DFT (PBEsol) run on Ti2AlC MAX phase, at 5 GPa finished: volume strain εV = -3.150 %
DFT (PBEsol) run on α-AlH3, at 5 GPa finished: volume strain εV = -10.02 %
DFT (PBEsol) run on hexagonal LiO [P63/mmc], at 6 GPa finished: volume strain εV = -6.512 %
DFT (PBEsol) run on anatase (TiO2), at 4.5 GPa finished: volume strain εV = -2.417 %
r2SCAN meta-GGA run on CaC2-I [I4/mmm, no. 139], at 10 GPa finished: volume strain εV = -12.13 %
DFT (PBEsol) run on LaOCl [P4/nmm], at 1.5 GPa finished: volume strain εV = -1.775 %
DFT (PBEsol) run on ZnO, at 8 GPa finished: volume strain εV = -4.757 %
DFT (PBEsol) run on ZrO2 [P4_2/nmc, no. 137], at 7.5 GPa finished: volume strain εV = -3.595 %